DFT results

[HSE06] CoLaMg2Ba (space group P4/mmm) (remark: doubtful: it includes the strain energy of another functional's geometry): formation enthalpy = 0.0 eV per atom
[HSE06] Y5SeP4 (space group R-3m): formation enthalpy = -2.0 eV per atom
[PET-OMat-S (machine-learned potential)] LaAuZnBi2 (space group P3m1): formation enthalpy = -0.4 eV per atom
[r2SCAN] In2RbCsBr4 (space group C2), ordering with C2 symmetry, 67% of pairs unlike: formation enthalpy = -1.5 eV per atom
[r2SCAN] Ti3MoNi4 (space group R-3m): formation enthalpy = -0.2 eV per atom
[PBEsol] ZnCu3Ni4 (space group I4/mmm): formation enthalpy = 0.0 eV per atom
[PBEsol] Sc4In2GaN7 (space group I4mm): formation enthalpy = -1.1 eV per atom
[LDA] SnCd4Se5 (space group R-3m): formation enthalpy = -0.4 eV per atom
[r2SCAN] Al3Pt4La2Si (space group P-4m2): formation enthalpy = -1.2 eV per atom
[HSE06] Ge4SPoTe2 (space group Fmm2): formation enthalpy = 0.0 eV per atom
[r²SCAN+D3(BJ)] Cu2BeSiS4 (space group Ama2): formation enthalpy = -0.8 eV per atom
[LDA] InGaSeTe (space group R3m) (remark: doubtful: it includes the strain energy of another functional's geometry): formation enthalpy = -0.3 eV per atom
[HSE06] PtRhMnMg (space group F-43m): formation enthalpy = -0.8 eV per atom
[r²SCAN+D3(BJ)] Al6Si5 (space group R-3c) (remark: doubtful: it includes the strain energy of another functional's geometry): formation enthalpy = 0.2 eV per atom
[PBEsol] HfAl2BaO6 (space group P4/mmm): formation enthalpy = -3.0 eV per atom
[r²SCAN+rVV10] Pt5PbP (space group P4/mmm): formation enthalpy = -0.3 eV per atom
[r2SCAN] Ti3TaO8 (space group R-3): formation enthalpy = -3.1 eV per atom
[r2SCAN] Cs3RbSe2 (space group P-4m2): formation enthalpy = -1.3 eV per atom
[rVV10] ordered TiSe1.75Te0.25 (space group P3m1): formation enthalpy = -1.0 eV per atom
[PBEsol] Cu8PtMn2 (space group C2/m) (remark: not the ground state): formation enthalpy = 0.1 eV per atom
[MS1] Hf3S3Se2Te (space group P3m1) (remark: doubtful: it includes the strain energy of another functional's geometry): formation enthalpy = -1.4 eV per atom
[PBEsol] imiterite HgAg2S2: formation enthalpy = -0.1 eV per atom
[TM] HgAsP (space group R3m) (remark: doubtful: it includes the strain energy of another functional's geometry): formation enthalpy = 0.1 eV per atom
[optB88-vdW] SnZn3Rh4 (space group I4/mmm) (remark: doubtful: it includes the strain energy of another functional's geometry): formation enthalpy = -0.4 eV per atom